monoclinic SnTaSe2 in C2 | r2SCAN meta-GGA | absorption cross section per unit volume of a small sphere in water from 400 to 700 nm: 21 μm²/μm³ | absorption cross section per unit volume of a small sphere in water from 700 to 1350 nm: 7.3 μm²/μm³
tetragonal In2Ga9Sn in P4/mmm | r2SCAN meta-GGA | absorption cross section per unit volume of a small sphere in water from 400 to 700 nm: 2.6 μm²/μm³ | absorption cross section per unit volume of a small sphere in water from 700 to 1350 nm: 0.87 μm²/μm³
hexagonal MgPdAg in P63/mmc | r2SCAN meta-GGA | absorption cross section per unit volume of a small sphere in water from 400 to 700 nm: 32 μm²/μm³ | absorption cross section per unit volume of a small sphere in water from 700 to 1350 nm: 1.2 μm²/μm³
tetragonal Ba2InGe2 in P4/mbm | r2SCAN meta-GGA | absorption cross section per unit volume of a small sphere in water from 400 to 700 nm: 18 μm²/μm³ | absorption cross section per unit volume of a small sphere in water from 700 to 1350 nm: 6.6 μm²/μm³
monoclinic TaNb5Ru4 in C2/m | r2SCAN meta-GGA | absorption cross section per unit volume of a small sphere in water from 400 to 700 nm: 8.0 μm²/μm³ | absorption cross section per unit volume of a small sphere in water from 700 to 1350 nm: 3.0 μm²/μm³
tetragonal SrPdSn2Ge in I4mm | r2SCAN meta-GGA | absorption cross section per unit volume of a small sphere in water from 400 to 700 nm: 13 μm²/μm³ | absorption cross section per unit volume of a small sphere in water from 700 to 1350 nm: 5.7 μm²/μm³
orthorhombic Pd6Zn5Si in Immm | r2SCAN meta-GGA | absorption cross section per unit volume of a small sphere in water from 400 to 700 nm: 27 μm²/μm³ | absorption cross section per unit volume of a small sphere in water from 700 to 1350 nm: 4.6 μm²/μm³
rhombohedral Cu3Al2 in R-3m | r2SCAN meta-GGA | absorption cross section per unit volume of a small sphere in water from 400 to 700 nm: 11 μm²/μm³ | absorption cross section per unit volume of a small sphere in water from 700 to 1350 nm: 6.1 μm²/μm³
monoclinic Fr2K(CO3)2 in C2/m | r2SCAN meta-GGA | absorption cross section per unit volume of a small sphere in water from 400 to 700 nm: 1.9 μm²/μm³ | absorption cross section per unit volume of a small sphere in water from 700 to 1350 nm: 3.4 μm²/μm³
monoclinic Pt2InSi2 in C2/m | r2SCAN meta-GGA | absorption cross section per unit volume of a small sphere in water from 400 to 700 nm: 12 μm²/μm³ | absorption cross section per unit volume of a small sphere in water from 700 to 1350 nm: 6.5 μm²/μm³
Mg2AuZn in Fm-3m | r2SCAN meta-GGA | absorption cross section per unit volume of a small sphere in water from 400 to 700 nm: 5.7 μm²/μm³ | absorption cross section per unit volume of a small sphere in water from 700 to 1350 nm: 1.8 μm²/μm³
monoclinic La6S5 in C2/m | r²SCAN+rVV10 | absorption cross section per unit volume of a small sphere in water from 400 to 700 nm: 40 μm²/μm³ | absorption cross section per unit volume of a small sphere in water from 700 to 1350 nm: 10 μm²/μm³
monoclinic Hf4C2N in C2/m | r2SCAN meta-GGA | absorption cross section per unit volume of a small sphere in water from 400 to 700 nm: 16 μm²/μm³ | absorption cross section per unit volume of a small sphere in water from 700 to 1350 nm: 7.3 μm²/μm³
tetragonal RbIrCdIn2 in P4/mmm | r2SCAN meta-GGA | absorption cross section per unit volume of a small sphere in water from 400 to 700 nm: 10 μm²/μm³ | absorption cross section per unit volume of a small sphere in water from 700 to 1350 nm: 1.1 μm²/μm³
tetragonal Ca2Au3ZnSi4 in P-4m2 | r2SCAN meta-GGA | absorption cross section per unit volume of a small sphere in water from 400 to 700 nm: 15 μm²/μm³ | absorption cross section per unit volume of a small sphere in water from 700 to 1350 nm: 8.8 μm²/μm³
La3Zn2In3 in Immm | r2SCAN meta-GGA | absorption cross section per unit volume of a small sphere in water from 400 to 700 nm: 16 μm²/μm³ | absorption cross section per unit volume of a small sphere in water from 700 to 1350 nm: 4.5 μm²/μm³